## Al diffusion along the coincidence interface of Cu(111) with Al-terminated α-Al2O3(0001), matched at 13:4 surface cells, rotated by 13.9°, Al2O3 strained by -4.2% and -4.2%
DFT (PBEsol) results
remark: the same calculation in r2SCAN missed its lab check; an idealized interface; the cell's two interfaces act on each other across the thin layer
E_m^[-101] (Al interstitial/interstitialcy): 1.62 eV
E_m^[1-21] (Al interstitial/interstitialcy): 1.62 eV